Computed values

PBE0-D3(BJ)//ωB97X-D3(BJ) run on gas-phase ion-pair formation e⁻ + HfCp(OMe)2 → Hf(OMe)2⁺ + Cp⁻ + e⁻ (remark: not checked against measurements) finished: thermodynamic energy threshold E_thr at 0 K = 8.53 eV